Simulation summary

With r2SCAN+U+rVV10, we obtain for TlAgFe2Br8 (space group C2/m) a sizes of spin moments (with spin-orbit coupling, Fe) of 3.86 μB.

Calculations on CsRhUS3 (space group Cmcm) with r2SCAN+rVV10 yield a sizes of spin moments (with spin-orbit coupling, U) of 1.23 μB.

Calculations on Fe2PtGa (space group F-43m) with DFT-r2SCAN yield a sizes of spin moments (with spin-orbit coupling, Pt) of 0.25 μB and a net spin moment (with spin-orbit coupling) of 5.55 μB per formula unit.

Calculations on RhPt7Cu4 (space group P-3m1) with DFT-r2SCAN yield a sizes of spin moments (with spin-orbit coupling, Rh) of 0.69 μB and a net spin moment (with spin-orbit coupling) of 1.15 μB per formula unit.